First-principles data

r²SCAN run on AgCu9 in Cmmm, orthorhombic, neutral copper vacancy defect (site 3 of 5), Cu-rich case, periodic cell with 50 atoms finished: formation energy = 1.01 eV
r2SCAN+D4 run on AlGa5N6 in Pmm2, orthorhombic, neutral gallium vacancy defect (site 2 of 3), pure-element reservoirs, 48-atom supercell finished: formation energy = 7.65 eV
HSE run on NbS5Te3W3 in P3m1, trigonal, neutral tungsten on the tellurium site (site 1 of 3), pure-element reservoirs, 36-atom supercell (remark: doubtful: it includes the strain energy of another functional's geometry) finished: formation energy = 4.36 eV
HSE run on Al5Ba3 in P63/mmc, hexagonal, neutral aluminum vacancy defect (10-fold site), Al-rich case, periodic cell with 32 atoms (remark: doubtful: it includes the strain energy of another functional's geometry) finished: formation energy = 1.74 eV
r²SCAN run on F6FrOs in R-3, rhombohedral, neutral fluorine vacancy defect, pure-element reservoirs, 24-atom supercell (remark: doubtful: it includes the strain energy of another functional's geometry) finished: formation energy = 4.76 eV
HSE run on C3N4Zr8 in C2/m, monoclinic, neutral zirconium vacancy defect (next to 3 C and 3 N), pure-element reservoirs, 30-atom supercell (remark: doubtful: it includes the strain energy of another functional's geometry) finished: formation energy = 6.84 eV
r²SCAN run on C3Si2W in P3m1, trigonal, neutral carbon vacancy defect (next to 3 Si and 1 W), pure-element reservoirs, 24-atom supercell finished: formation energy = 2.23 eV
vdW-DF-cx run on CdO6Zn5 in P31m, trigonal, neutral cadmium on the zinc site (site 2 of 2), pure-element reservoirs, 36-atom supercell (remark: doubtful: it includes the strain energy of another functional's geometry) finished: formation energy = 1.01 eV
HSE run on AlPdPt2 in Fmmm, orthorhombic, neutral aluminum on the platinum site (12-fold site), pure-element reservoirs, 32-atom supercell (remark: doubtful: it includes the strain energy of another functional's geometry) finished: formation energy = -1.49 eV
r2SCAN+rVV10 run on AsBiCa2 in P4/mmm, tetragonal, neutral bismuth on the arsenic site, pure-element reservoirs, 32-atom supercell (remark: doubtful) finished: formation energy = 0.79 eV
GGA-PBEsol run on FeSc2SiSn in C2/m, monoclinic, neutral iron on the silicon site, pure-element reservoirs, 30-atom supercell finished: formation energy = 2.32 eV
SevenNet-0 (machine-learned potential) run on KIrS2 in R-3m, neutral K vacancy, 28-atom cell, from the pure elements finished: formation energy = 1.00 eV
GGA-PBEsol run on Pd6NiCu in C2/m, neutral Pd-on-Cu antisite, 32-atom cell, from the pure elements finished: formation energy = 0.20 eV
OFR2 run on InSbTe2 in P4/mmm, tetragonal, neutral antimony vacancy defect, pure-element reservoirs, 32-atom supercell (remark: doubtful: it includes the strain energy of another functional's geometry) finished: formation energy = -0.07 eV
DFT-LDA run on Ca3Ga4Al2 in C2/m, neutral O interstitial, 27-atom cell, from the pure elements (remark: doubtful: it includes the strain energy of another functional's geometry) finished: formation energy = -4.73 eV
DFT-LDA run on Zr3GaC2 in P63/mmc, neutral Zr-on-Ga antisite, 36-atom cell, from the pure elements (remark: doubtful: it includes the strain energy of another functional's geometry) finished: formation energy = 1.56 eV
optB88-vdW run on Al4Ni2PtRu in P4mm, tetragonal, neutral ruthenium vacancy defect, pure-element reservoirs, 32-atom supercell (remark: doubtful: it includes the strain energy of another functional's geometry) finished: formation energy = 1.54 eV
r²SCAN run on CaCu7O12 in Im-3, neutral H interstitial, 40-atom cell, from the pure elements finished: formation energy = -1.01 eV
r²SCAN run on HfZr2TaN4 in P3m1, neutral Zr vacancy (site 2 of 2), 32-atom cell, from the pure elements finished: formation energy = 3.54 eV
SCAN run on Cd6S5Se in Cm, neutral S interstitial, 24-atom cell, from the pure elements (remark: doubtful: it includes the strain energy of another functional's geometry) finished: formation energy = 1.41 eV
SevenNet-l3i5 (machine-learned potential) run on CCoN2 in P63/mmc, hexagonal, neutral nitrogen on the carbon site, pure-element reservoirs, 32-atom supercell (remark: doubtful) finished: formation energy = 1.26 eV
DFT-LDA run on Ga8SSe6Te in P3m1, trigonal, neutral selenium vacancy defect (site 2 of 6), pure-element reservoirs, 48-atom supercell (remark: doubtful: it includes the strain energy of another functional's geometry) finished: formation energy = 3.09 eV
r²SCAN run on Al2AsBi in I-42d, tetragonal, neutral arsenic on the aluminum site, pure-element reservoirs, 32-atom supercell finished: formation energy = 1.81 eV
BEEF-vdW run on CoGaZr4 in P4/mcc, tetragonal, neutral zirconium on the gallium site, pure-element reservoirs, 24-atom supercell (remark: doubtful: it includes the strain energy of another functional's geometry) finished: formation energy = 1.87 eV